Q: What does DFT-r2SCAN give for the fluorine-decorated oxygen vacancy close to the a-Al2O3/bixbyite-In2O3(001) interface (7.3 Å into the bixbyite In2O3 from interface 1) (remark: one site in one model; not checked against measurements)?
A: The binding energy (positive if bound) relative to interstitial F 7.2 Å into the bixbyite In2O3 (Fermi level at the VBM of bixbyite In2O3) is 2.05 eV, the binding energy (positive if bound) relative to interstitial F 7.2 Å into the bixbyite In2O3 (Fermi level at mid-gap of bixbyite In2O3) is 3.17 eV and the binding energy (positive if bound) relative to interstitial F 7.2 Å into the bixbyite In2O3 (Fermi level at the CBM of bixbyite In2O3) is 3.17 eV.